tetragonal Ge2 Nb1 Ti2 (P4/mbm, #127) by SevenNet-0 (machine-learned potential) -> C44 40.70 GPa, Poisson's ratio (Hill) 0.363, longitudinal wave velocity of the polycrystalline aggregate 5.348 km/s, polycrystalline shear wave velocity 2.483 km/s, Debye temperature derived from elastic moduli 327.1 K
tetragonal Cr1 Nb2 Ru1 (P4/mmm, #123) by DFT-PBEsol -> incompressibility 245 GPa
ScCo4Sn2Ge4 (I-42m) by DFT-r2SCAN -> calculated band gap 0.0 eV
monoclinic Fe3 Ni2 Pd2 Pt1 (Cm, #8) by DFT-r2SCAN -> average DOS within approximately ±0.4 eV of the Fermi level 0.660 states/eV per atom, degree of spin polarisation around E_F -60.21 %, largest single-site spin moment (m_max) 3.253 Bohr magnetons
PtSbAs (P213), neutral As-on-Pt antisite, 48-atom cell by DFT-r2SCAN -> average nearest-neighbor outward relaxation at the defect site 0.107 Å, max. displacement of host atoms 0.125 Å
orthorhombic Au5 In1 Pd6 (Immm, #71), (001) face, 18.7 Å thick film by DFT-r2SCAN -> mean distance to the closest neighbouring atom 2.762 Å, slab thickness d between the centres of the outermost atoms 17.11 Å, minimum distance between any two atoms 2.709 Å
CoMn2S4 (C2/m) by PET-OMat-S (machine-learned potential) (remark: not the ground state) -> Hill shear modulus 60.95 GPa, VRH Young's modulus 149.8 GPa, maximum zone-centre phonon frequency ω_max of the modelled cell 373.6 cm-1, Poisson's ratio (Hill) 0.229, longitudinal wave velocity of the polycrystalline aggregate 5.874 km/s, polycrystalline shear wave velocity 3.484 km/s
trigonal Cd1 Mg1 O8 Zn6 (P3m1, #156), neutral magnesium-on-zinc antisite defect (site 1 of 2), supercell of 32 atoms by DFT-r2SCAN -> average nearest-neighbor outward relaxation at the defect site -0.009 Å, max. displacement of host atoms 0.023 Å
FeCo4Pd6Cu (Pmm2) by DFT-r2SCAN -> average DOS within approximately ±0.4 eV of the Fermi level 0.730 states/eV per atom, degree of spin polarisation around E_F -63.12 %, largest single-site spin moment (m_max) 3.362 Bohr magnetons
orthorhombic Co1 Ge2 Zr3 (Pnma, #62), (001) face, 10.4 Å thick film by HSE12 (remark: doubtful: it includes the strain energy of another functional's geometry) -> surface formation energy 1.9 J m⁻²
HfNbTe4 (P-3m1), Al substituting for Nb, 1 in 4 by rVV10 -> substitutional energy 0.4 eV
tetragonal Ag3 Au12 Ga1 (P4/mmm, #123), neutral gold vacancy defect (site 5 of 5), 32-atom cell, chemical potentials of the pure elements by DFT-r2SCAN -> E_form 0.2 eV
Hf4ZnInC2 (P-6m2), neutral Hf vacancy (site 2 of 2), 32-atom cell, from the pure elements by DFT-PBEsol -> E_form 4.9 eV
chalcopyrite ZnSiAs2 (I-42d), Fe substituting for Si, 1 in 8 by DFT-r2SCAN -> total spin moment per cell 4 Bohr magnetons, largest single-site spin moment (m_max) 3.372 Bohr magnetons
Ru2Ni2Cu (I4/mmm), (110) surface, 7.4 Å film by DFT-HSE06 -> E_vac − E_F 4.7 eV
tetragonal Ba5 In1 Si2 (I4/mcm, #140) by MS1 -> average DOS within approximately ±0.4 eV of the Fermi level 0.807 states/eV per atom
hexagonal Bi1 In1 (P-6m2, #187), (11-20) face, 12.0 Å thick film by DFT-HSE06 -> calculated band gap 0.0 eV
tetragonal In3 Mg1 Pd4 (I4/mmm, #139), neutral palladium-on-magnesium antisite defect, supercell of 32 atoms by DFT-r2SCAN -> average DOS within approximately ±0.4 eV of the Fermi level 0.344 states/eV per atom
LaV6Sn6 (P6/mmm), (10-11) surface, 12.7 Å film by BLYP -> E_vac − E_F 3.8 eV
monoclinic NiC4N2H8O4 (C2/m, #12), 2D slab, 1L nanosheet by PBEsol+DMFT -> largest screened d-shell local moment in the paramagnetic phase 1.853 Bohr magnetons, maximum instantaneous local moment of a d shell 1.894 Bohr magnetons
Fe4Pt5Ni (P4/mmm), Zn substituting for Fe (site 2 of 2), 25% Zn by DFT-PBEsol -> length of lattice vector a 2.717 Å, c-axis length 18.17 Å, avg. dopant–NN distance (12 neighbors) 2.686 Å, volume change per atom 0.892 %
Zr2PbC MAX phase, (11-20) face, 8.4 Å thick film by HSEsol -> E_vac − E_F 3.5 eV
hexagonal Al2 Hf6 Ru1 (P-62m, #189), neutral aluminum vacancy defect, supercell of 27 atoms by AM05 -> average DOS within approximately ±0.4 eV of the Fermi level 1.033 states/eV per atom
tetragonal Nb1 Ni1 Si2 (P4/nmm, #129), neutral silicon vacancy defect (8-fold site), supercell of 32 atoms by DFT-PBEsol -> average nearest-neighbor outward relaxation at the defect site 0.000 Å, max. displacement of host atoms 0.068 Å